Computed values

Li2SnS2Se (Cmc21, No. 36)
functional: r2SCAN
E_f: -1.04 eV per atom

V4CuTe8 (F-43m, No. 216), (001) slab, 16.1 Å thick film
functional: r2SCAN
density of states within about 0.2 eV of the Fermi energy: 0.428 states/eV per atom
spin polarization around the Fermi energy: 13.98 %
largest single-site spin moment (m_max): 1.970 μ_B

YAg9Bi2 (C2/m, No. 12), neutral Y on the Ag site (site 1 of 3), 36-atom host supercell
functional: PBEsol
density of states within about 0.4 eV of the Fermi energy: 0.432 states/eV per atom

Sc2ZrIn (I-4m2, No. 119), (100) slab, 6.5 Å thick film
functional: PBEsol
electron work function: 3.59 eV

KScSeS (C2/m, No. 12)
functional: r2SCAN
average volume per atom: 24.6 Å³ per atom

Ni3Ge, slab model of the (100) surface, t ≈ 9 Å, outermost Ni atoms replaced with Ru
functional: PBEsol
average distance from each atom to its closest neighbor: 2.465 Å
thickness d from the bottommost to the topmost atom: 8.315 Å
shortest interatomic distance between a substituted site and the remainder of the film: 2.464 Å

CaMg5Cu2 (Immm), (010) surface, 12.3 Å film
functional: HSE06
electron work function: 3.37 eV

K2MgGeS4 (C2, No. 5), (100) slab, 10.6 Å thick film
functional: PBEsol
surface energy per unit area: 0.32 J m-2

SrPdGa4 (Cmcm, No. 63)
functional: SOGGA11
E_f: -0.48 eV per atom

Zr2NiP2 (P63/mmc), (10-10) surface, 9.7 Å film
functional: HSE06
remark: doubtful: it includes the strain energy of another functional's geometry
surface energy per unit area: 2.33 J m-2

Y3RhPd2InSn2 (Cm), neutral Pd interstitial, 27-atom cell, from the pure elements
functional: LDA
remark: doubtful: it includes the strain energy of another functional's geometry
formation energy E_f: 0.87 eV

B-niobium pentoxide (C2/c, No. 15), Nb-site Lu, 1 of 8 replaced
functional: vdW-DF
remark: doubtful: it includes the strain energy of another functional's geometry
substitutional energy: 2.53 eV

ZrPtSSe3 (Cm, No. 8)
functional: r2SCAN+D3(BJ)
E_f: -0.96 eV per atom

Sc3AsTe3 (P21/m, No. 11), As-site Sb, 1 of 4 replaced
functional: PBEsol
density of states within about 0.4 eV of the Fermi energy: 0.244 states/eV per atom

Ba2ThCu2S5 (C2/m, No. 12), (010) slab, 4.1 Å thick film
functional: PBEsol
VBM depth below vacuum: 4.09 eV

CdSn4Se5 (I4/m, No. 87), (110) slab, 13.2 Å thick film
functional: LDA
remark: doubtful: it includes the strain energy of another functional's geometry
surface energy per unit area: 0.36 J m-2